DFT results

Crystal; Case; Theory; Remark; log10 of the surface reaction rate constant in s⁻¹ at 25 °C, from the adsorbed state; log10 of the surface reaction rate constant in s⁻¹ at 250 °C, from the adsorbed state
(2×1)-reconstructed Si(100) carrying one Cl on every dimer atom; "etch step (*Ge)SiCl3 + Cl(g) → *Ge• + SiCl4(g) (Cl• breaking the last Si-Ge back bond, from the Si side; once the site has reacted with 2 Cl2; Ge in place of two of the site's Si neighbours), 1.18 nm² slab cell"; transition-state theory on RPBE//r2SCAN+rVV10; "r2SCAN+rVV10 missed its lab check on barriers; includes the strain of a crowded layer; semilocal DFT tends to lower or remove radicals' barriers"; 6.0; 8.8